Computed values

formula	symmetry	functional	bulk modulus [GPa]
TbBiCl6	C2	r2SCAN+rVV10	12